Computed values

trigonal Sb4TeSe3Cl4 [P3m1], -1.6% (0001) biaxial strain
functional: BEEF-vdW
hole effective mass (harmonic mean over directions): 1.185 mₑ
elastic strain energy: 2.395 meV atom⁻¹
average of the two in-plane principal stresses (tension taken as positive): -0.730 GPa

orthorhombic Sc3Mn2IrSnGe2 [Amm2], uniaxially strained by +4.5% along [010]
functional: PBEsol
longest Ir bond length in the first coordination shell: 2.844 Å
average transverse strain: -1.098 %

LiZnIn2 [R-3m]
functional: PBEsol
B0: 42 GPa

triclinic Cd2NiC10N4O8H14Cl4 [P-1]
functional: PET-OMat-S (machine-learned potential)
B0: 19 GPa

monoclinic Fe2Pt2PdNi2 [C2/m], uniaxially strained by +1% along [001]
functional: r2SCAN
net magnetic moment μ: 1.2 μB per atom

HfTiV2Si4 [Pmmm]
functional: optB88-vdW
density of states N(E) averaged over approximately EF ± 0.2 eV: 0.692 states/eV per atom

C7H11NO5 [P-1], -1% uniaxial strain along [010]
functional: rVV10
elastic strain energy: 0.045 meV atom⁻¹
σ (uniaxial, tension positive): -0.170 GPa

tetragonal Ba2IrO4 [I4/mmm], under biaxial strain of +2% in the (001) plane, other dimensions fixed
functional: MS-B86bl
density of states N(E) averaged over approximately EF ± 0.2 eV: 0.603 states/eV per atom
elastic strain energy: 10.47 meV atom⁻¹
average of the two in-plane principal stresses (tension taken as positive): 5.229 GPa